First-principles data

## GaBeCuSe3 (C222_1)
r²SCAN results
bulk modulus K: 73 GPa

## antiperovskite PtMn3N
r²SCAN results
magnetization allowing for noncollinear spins: 0.00 T
EFM − E_min (minimum over collinear and non-collinear orders): 151 meV per magnetic atom

## thortveitite-type Cd2As2O7
PBE0, of the electrons alone, at long wavelengths results
optical anisotropy Δn: 0.036
refractive index n: 1.781

## VTaGeC (P-3m1)
Ziman's formula (on r²SCAN's electron-phonon coupling, with PBEsol's spin-orbit correction) results
(1/ρ)(dρ/dT) of the phonon-limited resistivity at 300 K in r2SCAN with any SOC correction: 0.421 % per K